Nb1 Rh3 Ti2(110) surface in P4/mmm, 6.2 Å thick layer; DFT-PBEsol; surface energy γ: 2.27 J/m²
Mn2 O8 Sn1 Sr2(110) surface in C2/m, 15.5 Å thick layer; DFT-r2SCAN; surface energy γ: 0.89 J/m²
Ag2 F5 Zn1(010) surface in Cmcm, 10.8 Å thick layer; DFT-HSE06 (remark: doubtful: it includes the strain energy of another functional's geometry); surface energy γ: 0.16 J/m²
N5 Ti3 Zr2(010) surface in Immm, 8.8 Å thick layer; DFT (LDA) (remark: doubtful: it includes the strain energy of another functional's geometry); surface energy γ: 1.77 J/m²
Au2Cu2SnSb in I4mm, (100) surface, 4.2 Å film; DFT-PBEsol; surface energy γ: 0.84 J/m²
Bi3 Sb1 Te2(010) surface in C2/c, 20.9 Å thick layer; SevenNet-0 (machine-learned potential); surface energy γ: 0.13 J/m²
YZr4N4 in I4/m, (001) surface, 6.8 Å film; PET-OMAD-S (machine-learned potential); surface energy γ: 1.48 J/m²
Pd1 Pt1 Zr6(100) surface in I4/mmm, 7.0 Å thick layer; MACE-MPA-0 (machine-learned potential); surface energy γ: 1.46 J/m²
Al1 Cu4(010) surface in P2<sub>1</sub>/m, 8.3 Å thick layer; DFT-HSE06 (remark: doubtful: it includes the strain energy of another functional's geometry); surface energy γ: 1.35 J/m²
Ba1 H4 Mg1(110) surface in Cmcm, 7.9 Å thick layer; PET-OMAD-S (machine-learned potential); surface energy γ: 0.57 J/m²
lanthanum lutetium oxide (LaLuO<sub>3</sub>) in P6<sub>3</sub>/mmc, (11-20) surface plane, 7.6 Å thick layer; WC (remark: doubtful: it includes the strain energy of another functional's geometry); surface energy γ: 1.19 J/m²
S2 Sc3(11-20) surface in R-3m, 7.1 Å thick layer; DFT-r2SCAN; surface energy γ: 1.23 J/m²
Al3 Pd7(110) surface in C2/m, 11.6 Å thick layer; DFT-PBEsol; surface energy γ: 1.92 J/m²
LaMn6Sn4Ge2 in P6/mmm, (10-11) surface, 12.2 Å film; DFT-r2SCAN (remark: doubtful); surface energy γ: 0.91 J/m²
B1 N1 Ti2(100) surface in Cmcm, 4.7 Å thick layer; DFT-HSE06 (remark: doubtful: it includes the strain energy of another functional's geometry); surface energy γ: 3.19 J/m²
Co4 Cu1 Pt5(110) surface in P4/mmm, 7.6 Å thick layer; r²SCAN+rVV10 (remark: doubtful: it includes the strain energy of another functional's geometry); surface energy γ: 2.50 J/m²
H6 K2 Mn1(110) surface in Fm-3m, 8.6 Å thick layer; DFT-r2SCAN; surface energy γ: 0.23 J/m²
GdAl2Si2 in P-3m1, (11-20) surface, 8.3 Å film; r²SCAN+SOC (remark: doubtful: it includes the strain energy of another functional's geometry); surface energy γ: 1.17 J/m²
CoNiSi in Pnma, (001) surface, 3.5 Å film; DFT-HSE06 (remark: doubtful: it includes the strain energy of another functional's geometry); surface energy γ: 1.38 J/m²
Ba2 Ni1 Pt1(11-20) surface in R3m, 6.5 Å thick layer; MACE-MPA-0 (machine-learned potential); surface energy γ: 0.45 J/m²
In1 La1 Mg1 Zn2(100) surface in I-4m2, 8.8 Å thick layer; DFT-r2SCAN; surface energy γ: 1.09 J/m²
C4 Hf2 Ti1 W1(11-20) surface in R3m, 4.7 Å thick layer; r²SCAN+SOC (remark: doubtful: it includes the strain energy of another functional's geometry); surface energy γ: 3.58 J/m²
Al2 Os1(110) surface in I4/mmm, 8.9 Å thick layer; DFT-r2SCAN; surface energy γ: 2.18 J/m²
Cr1 Rh1(110) surface in P4/mmm, 11.1 Å thick layer; DFT-HSE06 (remark: doubtful: it includes the strain energy of another functional's geometry); surface energy γ: -2.01 J/m²
Ag1 Ga2 La2(100) surface in P4/mbm, 14.2 Å thick layer; PET-OMAD-S (machine-learned potential); surface energy γ: 0.97 J/m²
Nb4 Si3 W1(101) surface in I4/mcm, 11.2 Å thick layer; MACE-MPA-0 (machine-learned potential); surface energy γ: 2.26 J/m²
Ag1 Cu1 Ga4(101) surface in P4/mmm, 10.2 Å thick layer; DFT-r2SCAN; surface energy γ: 0.84 J/m²
Co7 Ti5(10-10) surface in P-3m1, 8.2 Å thick layer; DFT-PBEsol; surface energy γ: 2.79 J/m²
Mo3 W5(10-10) surface in R32, 6.1 Å thick layer; DFT-HSE06 (remark: doubtful: it includes the strain energy of another functional's geometry); surface energy γ: 3.79 J/m²
Fe1 Ge2 Nb1(100) surface in P4/nmm, 3.6 Å thick layer; DFT-r2SCAN (remark: doubtful); surface energy γ: 1.66 J/m²
Ba5 S6 Sn1(010) surface in C2/m, 19.9 Å thick layer; SCAN+rVV10 (remark: doubtful: it includes the strain energy of another functional's geometry); surface energy γ: 0.72 J/m²
In5 Ti2 Zr1(100) surface in I4/mmm, 10.6 Å thick layer; DFT-r2SCAN; surface energy γ: 1.26 J/m²